According to DFT-r2SCAN, EuZnSi (#194) has an imaginary part of the interband dielectric function at 0.5 eV of 29, an imaginary part of the interband dielectric function at 0.75 eV of 12, an imaginary part of the interband dielectric function at 1 eV of 10, an imaginary part of the interband dielectric function at 1.25 eV of 13, an imaginary part of the interband dielectric function at 1.5 eV of 17 and an imaginary part of the interband dielectric function at 2 eV of 15.

According to DFT-r2SCAN, HoMoC₂ (#62) has an imaginary part of the interband dielectric function at 3 eV of 14 and an imaginary part of the interband dielectric function at 5 eV of 9.3.

According to r²SCAN+rVV10, Ca2GaBr (P21/m) has an imaginary part of the interband dielectric function at 3 eV of 7.6 and an imaginary part of the interband dielectric function at 5 eV of 3.8.

According to DFT-r2SCAN, Sr₂Ir₂InSn₃ (#8) has an imaginary part of the interband dielectric function at 0.5 eV of 42, an imaginary part of the interband dielectric function at 0.75 eV of 28, an imaginary part of the interband dielectric function at 1 eV of 22, an imaginary part of the interband dielectric function at 1.25 eV of 19, an imaginary part of the interband dielectric function at 1.5 eV of 18 and an imaginary part of the interband dielectric function at 2 eV of 12.

At the DFT-r2SCAN level, Li₂Mg₆Au (#164) shows an imaginary part of the interband dielectric function at 0.5 eV of 52, an imaginary part of the interband dielectric function at 0.75 eV of 23, an imaginary part of the interband dielectric function at 1 eV of 19, an imaginary part of the interband dielectric function at 1.25 eV of 22, an imaginary part of the interband dielectric function at 1.5 eV of 28 and an imaginary part of the interband dielectric function at 2 eV of 19.

According to DFT-r2SCAN, HfZnIn₂ (#123) has an imaginary part of the interband dielectric function at 3 eV of 18 and an imaginary part of the interband dielectric function at 5 eV of 13.

According to DFT-r2SCAN, Mg3Pt (P63cm) has an imaginary part of the interband dielectric function at 3 eV of 6.2 and an imaginary part of the interband dielectric function at 5 eV of 3.5.

According to DFT-r2SCAN, SrCu₂In₃ (#191) has an imaginary part of the interband dielectric function at 3 eV of 10 and an imaginary part of the interband dielectric function at 5 eV of 4.8.

At the DFT-r2SCAN level, YRuGa4 (Pmma) shows an imaginary part of the interband dielectric function at 3 eV of 17 and an imaginary part of the interband dielectric function at 5 eV of 12.

At the DFT-r2SCAN level, Ti₂TaRh₅ (#55) shows an imaginary part of the interband dielectric function at 3 eV of 28 and an imaginary part of the interband dielectric function at 5 eV of 13.

At the DFT-r2SCAN level, BaIn6 (P4/nbm) shows an imaginary part of the interband dielectric function at 0.5 eV of 44, an imaginary part of the interband dielectric function at 0.75 eV of 37, an imaginary part of the interband dielectric function at 1 eV of 45, an imaginary part of the interband dielectric function at 1.25 eV of 39, an imaginary part of the interband dielectric function at 1.5 eV of 32 and an imaginary part of the interband dielectric function at 2 eV of 29.

According to DFT-r2SCAN, Pa3Ni4Si4 (Immm) has an imaginary part of the interband dielectric function at 0.5 eV of 48, an imaginary part of the interband dielectric function at 0.75 eV of 37, an imaginary part of the interband dielectric function at 1 eV of 33, an imaginary part of the interband dielectric function at 1.25 eV of 29, an imaginary part of the interband dielectric function at 1.5 eV of 28 and an imaginary part of the interband dielectric function at 2 eV of 24.

At the DFT-r2SCAN level, Y6GaSe3S2 (C2/m) shows an imaginary part of the interband dielectric function at 3 eV of 5.4 and an imaginary part of the interband dielectric function at 5 eV of 5.7.

According to DFT-r2SCAN, PdCuZn₂ (#59) has an imaginary part of the interband dielectric function at 3 eV of 7.0 and an imaginary part of the interband dielectric function at 5 eV of 6.6.

At the DFT-r2SCAN level, Y₂MgCu₂ (#71) shows an imaginary part of the interband dielectric function at 3 eV of 5.0 and an imaginary part of the interband dielectric function at 5 eV of 4.2.

According to DFT-r2SCAN, LaMgIn₂ (#123) has an imaginary part of the interband dielectric function at 3 eV of 6.3 and an imaginary part of the interband dielectric function at 5 eV of 7.8.

According to DFT-r2SCAN, TaNb₂Ru₅B₂ (#127) has an imaginary part of the interband dielectric function at 3 eV of 32 and an imaginary part of the interband dielectric function at 5 eV of 17.

At the DFT-r2SCAN level, Ag3Ga3Sn (P63/mmc) shows an imaginary part of the interband dielectric function at 0.5 eV of 156, an imaginary part of the interband dielectric function at 0.75 eV of 82, an imaginary part of the interband dielectric function at 1 eV of 63, an imaginary part of the interband dielectric function at 1.25 eV of 50, an imaginary part of the interband dielectric function at 1.5 eV of 35 and an imaginary part of the interband dielectric function at 2 eV of 19.

According to DFT-r2SCAN, ZrSnSb (#70) has an imaginary part of the interband dielectric function at 0.5 eV of 37, an imaginary part of the interband dielectric function at 0.75 eV of 34, an imaginary part of the interband dielectric function at 1 eV of 36, an imaginary part of the interband dielectric function at 1.25 eV of 29, an imaginary part of the interband dielectric function at 1.5 eV of 25 and an imaginary part of the interband dielectric function at 2 eV of 24.

According to DFT-r2SCAN, LiRh₂Si (#225) has an imaginary part of the interband dielectric function at 0.5 eV of 17, an imaginary part of the interband dielectric function at 0.75 eV of 12, an imaginary part of the interband dielectric function at 1 eV of 13, an imaginary part of the interband dielectric function at 1.25 eV of 12, an imaginary part of the interband dielectric function at 1.5 eV of 12 and an imaginary part of the interband dielectric function at 2 eV of 15.

At the DFT-r2SCAN level, MgAg₄In (#12) shows an imaginary part of the interband dielectric function at 0.5 eV of 32, an imaginary part of the interband dielectric function at 0.75 eV of 42, an imaginary part of the interband dielectric function at 1 eV of 26, an imaginary part of the interband dielectric function at 1.25 eV of 13, an imaginary part of the interband dielectric function at 1.5 eV of 10 and an imaginary part of the interband dielectric function at 2 eV of 9.9.

At the DFT-r2SCAN level, Ba₂Ca₂Ni₃C₅ (#12) shows an imaginary part of the interband dielectric function at 3 eV of 6.6 and an imaginary part of the interband dielectric function at 5 eV of 3.8.

At the DFT-r2SCAN level, LaPd₁₅Bi₄ (#123) shows an imaginary part of the interband dielectric function at 3 eV of 12 and an imaginary part of the interband dielectric function at 5 eV of 8.2.

According to r²SCAN+rVV10, Ca₂In₅Bi₅ (#12) has an imaginary part of the interband dielectric function at 0.5 eV of 79, an imaginary part of the interband dielectric function at 0.75 eV of 66, an imaginary part of the interband dielectric function at 1 eV of 58, an imaginary part of the interband dielectric function at 1.25 eV of 43, an imaginary part of the interband dielectric function at 1.5 eV of 35 and an imaginary part of the interband dielectric function at 2 eV of 26.